Calculations on orthorhombic NH₄LiBeF₄ (space group Pna2₁) with r2SCAN yield a d_NN(N–H) of 1.02 Å, a d_NN(Be–F) of 1.53 Å and a d_NN(Li–F) of 1.81 Å.

Calculations on orthorhombic CaCo₅Zn₇ (space group Imm2) with r2SCAN (remark: metallic, and in good metals electrons carry most of the heat) yield a B/G of 2.50, a v_l of 4.84 km s⁻¹, a transverse acoustic velocity of 2.47 km s⁻¹, a v_m of 2.77 km s⁻¹, a Debye temperature (Θ_D) of 344 K and a lower limit of lattice thermal conductivity of 0.94 W/(m·K).

With r2SCAN, we obtain for tetragonal La₂Zn₇Ge (space group P-4m2) a color coordinate L* of 80, an a* (CIELAB colour) of 0.00, a colour coordinate b* of 1 and a CIE 1976 a,b chroma of 1.

With r2SCAN, we obtain for SrTaO2N (space group Ama2) an energy above the ground-state hull of 0.0 meV atom⁻¹, a cohesive energy of the solid of 6.72 eV/atom, a D_calc of 8.00 g/cm3 and a spin-orbit-corrected formation energy per atom of -2.673 eV/atom.